DFT results

With DFT-r2SCAN, we obtain for KSr2Hf2TiON5 in #129 a flatness of the equilibrium crystal shape of 3.81.
With the study of doping limits (r²SCAN, against HSE06's band edges), we obtain for Ca3BN3 in #123 a p-type pinning energy relative to the VBM of 0.00 eV and an upper limit of the Fermi level under n-type doping, measured down from the CBM of -0.74 eV.
Calculations on YPd2Si in Pnma with DFT-r2SCAN yield a magnetic moment per atom of 0.00 μ_B/atom.
With DFT-r2SCAN, we obtain for a LiLa2AsO6(10-11) slab in #148 a surface energy σ of 1.12 J/m².